With HISS, we obtain for a Si dangling bond with three N back-bonds plus an added S atom near the interface between SiO2 and Si3N4 (d_int = 6.8 Å (in a-Si3N4, from interface #1)) (remark: one site in one model; one charge is only metastable; the glass itself may hold the carrier; a lower structure may be missing; the passivant doesn't stay bonded at the defect; the defect moves or rebonds away from this site; its rebonding leaves an atom further out short of a bond; the same calculation in HSE06 missed its lab check) an Et − Ev (+4/+3), a-Si3N4 of -0.03 eV.

With r2SCAN, we obtain for an N vacancy near the interface of amorphous Al2O3 on amorphous Si3N4 (1.8 Å into the amorphous Si3N4 from interface 2, at a site bonded to 3 Si) (remark: one site in one model; one charge is only metastable; the glass itself may hold the carrier; the same calculation in HSE06 missed its lab check) an Et − Ev (+2/+1), a-Si3N4 of -0.06 eV.